Simulation summary

[r2SCAN] interstitial F at the Σ3 (112)[1-10] symmetric tilt grain boundary in CsCl-type RuAl, 1.15 solute atoms per nm² (remark: not checked against measurements): segregation energy relative to the equivalent site in bulk RuAl (negative if bound), most stable site = -1.40 eV